Computed values

| Compound | Symmetry | Theory | ΔE_f [eV per atom] |
|---|---|---|---|
| Sr2MgO2Cl2 | P21/m | r2SCAN+rVV10 | -2.86 |
| Na8Sr3MgNi4F24 | P1 | DFT (r2SCAN) | -3.09 |
| La2CuTiO6 | P-1 | DFT (r2SCAN) | -3.07 |
| Pt3S2Br2 | Immm | r2SCAN+rVV10 | -0.43 |
| SrCd2Sb2 | P-3m1 | DFT (PBE) | -0.52 |
| Li4Sm3Sn4 | Immm | DFT (r2SCAN) | -0.73 |
| YbOsPtB2 | C2/c | DFT (r2SCAN) | -0.63 |
| V2F9 | P1 | DFT (r2SCAN) | -2.99 |
| Li4PbO4 | C2 | DFT (r2SCAN) | -1.69 |
| FeMoO4Br | Cm | r2SCAN+U+rVV10 | -1.53 |
| LaSiI | P-3m1 | r2SCAN+rVV10 | -1.28 |
| PtCuSi | Pnma | DFT (r2SCAN) | -0.39 |